Computed values

## ZrTiO4 in P2/c
Meep, on r2SCAN with the gap of HSE06 results
flat-lens zone efficiency at λ = 365 nm: 82 %